DFT results

When Nb2CN in P63/mmc is calculated with isotropic Eliashberg theory in PBEsol, the superconducting critical temperature Tc from the isotropic Eliashberg equations is 6.8 K.

We ran isotropic Eliashberg theory in r2SCAN on Sn4As3 in R-3m and found that its superconducting critical temperature Tc from the isotropic Eliashberg equations is 0.9 K. Measurements on it find a superconducting temperature of 1.2 K (laitakarite type).

We ran isotropic Eliashberg theory in PBEsol on Lu2ZrSb2 in P4/nmm and found that its superconducting critical temperature Tc from the isotropic Eliashberg equations is 0.0 K.

When CaAu5 in F-43m is calculated with isotropic Eliashberg theory in PBEsol, the superconducting critical temperature Tc from the isotropic Eliashberg equations is 0.2 K. Measurements on CaAu5 (F-43m) find a superconducting temperature of 0.38 K (AuBe5 type).

We ran isotropic Eliashberg theory in PBEsol on Sr6MgCd in P4/mmm and found that its superconducting critical temperature Tc from the isotropic Eliashberg equations is 0.0 K.

We ran isotropic Eliashberg theory in PBEsol on CaY2SbPo2 in P-3m1 and found that its superconducting critical temperature Tc from the isotropic Eliashberg equations is 0.0 K.

When BaSr2 in I4/mmm is calculated with isotropic Eliashberg theory in PBEsol, the superconducting critical temperature Tc from the isotropic Eliashberg equations is 0.0 K.

We ran isotropic Eliashberg theory in PBEsol on PdPtPo2 in P-3m1 and found that its superconducting critical temperature Tc from the isotropic Eliashberg equations is 1.1 K.

When rock-salt PaAs is calculated with isotropic Eliashberg theory in PBEsol, the superconducting critical temperature Tc from the isotropic Eliashberg equations is 0.0 K.

We ran isotropic Eliashberg theory in PBEsol on NbMoCo in Fmmm and found that its superconducting critical temperature Tc from the isotropic Eliashberg equations is 5.0 K.

We ran isotropic Eliashberg theory in PBEsol on Sr2Pd2Ag in Immm and found that its superconducting critical temperature Tc from the isotropic Eliashberg equations is 0.0 K.

When La10Dy2Al3Sn in P4/mmm is calculated with isotropic Eliashberg theory in r2SCAN, the superconducting critical temperature Tc from the isotropic Eliashberg equations is 10.1 K.

We ran isotropic Eliashberg theory in r2SCAN on Li2PdSi2 in I41/amd and found that its superconducting critical temperature Tc from the isotropic Eliashberg equations is 0.9 K.

When β′-AgZn in Pm-3m is calculated with isotropic Eliashberg theory in PBEsol, the superconducting critical temperature Tc from the isotropic Eliashberg equations is 0.0 K.

We ran isotropic Eliashberg theory in r2SCAN on Nb6AlTe in Pm-3 and found that its superconducting critical temperature Tc from the isotropic Eliashberg equations is 23.5 K.

We ran isotropic Eliashberg theory in PBEsol on half-Heusler MgNiBi in F-43m and found that its superconducting critical temperature Tc from the isotropic Eliashberg equations is 0.0 K.

We ran isotropic Eliashberg theory in PBEsol on TbSc4S5 in R-3m and found that its superconducting critical temperature Tc from the isotropic Eliashberg equations is 5.2 K.

We ran isotropic Eliashberg theory in PBEsol on Li2CuSi in F-43m and found that its superconducting critical temperature Tc from the isotropic Eliashberg equations is 0.0 K.

We ran isotropic Eliashberg theory in PBEsol on BaPdHg in P63/mmc and found that its superconducting critical temperature Tc from the isotropic Eliashberg equations is 0.0 K.

We ran isotropic Eliashberg theory in PBEsol on BaCu2Ga in R-3m and found that its superconducting critical temperature Tc from the isotropic Eliashberg equations is 1.0 K.

We ran isotropic Eliashberg theory in PBEsol on LiSc2Al in Fm-3m and found that its superconducting critical temperature Tc from the isotropic Eliashberg equations is 0.0 K.

When SrLaAu4 in Imm2 is calculated with isotropic Eliashberg theory in PBEsol, the superconducting critical temperature Tc from the isotropic Eliashberg equations is 0.4 K.

We ran isotropic Eliashberg theory in PBEsol on Mo2TcB2 in P4/mbm and found that its superconducting critical temperature Tc from the isotropic Eliashberg equations is 13.6 K.

When HfTiGaC in P-3m1 is calculated with isotropic Eliashberg theory in PBEsol, the superconducting critical temperature Tc from the isotropic Eliashberg equations is 0.0 K.

We ran isotropic Eliashberg theory in PBEsol on Zr4CuP in P4/mcc and found that its superconducting critical temperature Tc from the isotropic Eliashberg equations is 1.7 K.

We ran isotropic Eliashberg theory in PBEsol on ScNi in Pm-3m and found that its superconducting critical temperature Tc from the isotropic Eliashberg equations is 0.0 K.

We ran isotropic Eliashberg theory in PBEsol on C15 HfW2 and found that its superconducting critical temperature Tc from the isotropic Eliashberg equations is 0.0 K.

We ran isotropic Eliashberg theory in PBEsol on Th2Ag in I4/mcm and found that its superconducting critical temperature Tc from the isotropic Eliashberg equations is 3.1 K. In experiments on it, the superconducting temperature is 2.26 K.

When KZn2As2 in I4/mmm is calculated with isotropic Eliashberg theory in PBEsol, the superconducting critical temperature Tc from the isotropic Eliashberg equations is 0.0 K.

We ran isotropic Eliashberg theory in PBEsol on SrSn in Cmcm and found that its superconducting critical temperature Tc from the isotropic Eliashberg equations is 0.0 K.

We ran isotropic Eliashberg theory in PBEsol on Ba2PdHg in Amm2 and found that its superconducting critical temperature Tc from the isotropic Eliashberg equations is 0.3 K.

We ran isotropic Eliashberg theory in PBEsol on LaPd5 in P6/mmm and found that its superconducting critical temperature Tc from the isotropic Eliashberg equations is 1.0 K.